- triclinic C2H7N3O2 (P-1, triclinic), under 3 GPa: HISS mean electron mass 2.69 electron masses
- HfSn2SiO8 (Pmmm): r²SCAN mean electron mass 0.31 electron masses
- trigonal YLuAl2O6 (P-3m1, trigonal): HLE16 mean electron mass 0.48 electron masses
- monoclinic C18H16S2 (P21/c, monoclinic), under 4.5 GPa: r2SCAN+D3(BJ) mean electron mass 2.24 electron masses
- LiCdInSe3 (Cm), +1% biaxial strain in the (010) plane: r²SCAN mean electron mass 0.18 electron masses
- Al6Si5 (R-3c), +2% uniaxial strain along [0001], other dimensions held: DFT-LDA mean electron mass 0.23 electron masses
- cubic CsNiF3 (Pm-3m, cubic): AM05+U mean electron mass 2.44 electron masses
- monoclinic CCl3F3Ge (C2/m, monoclinic): DFT-LDA (remark: doubtful) mean electron mass 3.07 electron masses
- trigonal SrGaSiH (P3m1, trigonal), biaxially strained by -1.2% in the (10-10) plane: GGA-PBEsol (remark: doubtful: the gap is so narrow that the bands may be inverted) mean electron mass 0.30 electron masses
- trigonal ZrSiC2 (P3m1, trigonal): r²SCAN mean electron mass 0.33 electron masses
- tetragonal NaBiSn2O6 (P4/mmm, tetragonal): r2SCAN+rVV10 mean electron mass 0.48 electron masses
- Pb2ScBiO6 (R-3), +1.5% uniaxial strain along [0001]: mBJ mean electron mass 0.56 electron masses